Simulation summary

intermetallic Y<sub>3</sub>CoNi<sub>2</sub>Ga<sub>3</sub> (space group P-62m), spin-restricted | DFT (r2SCAN) | formation energy: -0.53 eV per atom
V<sub>2</sub>OBr<sub>2</sub> (space group I4/mmm) | r²SCAN+U+rVV10 | formation energy: -1.38 eV per atom